Simulation summary

crystal & space group & system & theory & result \\
\hline
Hf-Au compound HfAu$_{3}$ & Pmmn & element: Au & PBEsol, harmonic & PBEsol frequency of the lowest zone-center optical mode (imaginary given as negative) 57 cm^-1; highest Γ-point phonon frequency without LO-TO splitting (PBEsol) 159 cm^-1; minimum phonon wavenumber over wave vectors that double the unit cell (DFT-PBEsol, negative when imaginary) 38 cm^-1; PBEsol frequency of the most unstable phonon mode (negative, or 0 if no mode is unstable) 0 cm^-1; highest phonon frequency calculated with PBEsol 161 cm^-1; mean vibrational frequency calculated with the PBEsol functional 100 cm^-1 \\
Li3MoO4 & P-1 & - & r2SCAN & net magnetization 0.00 μB per atom \\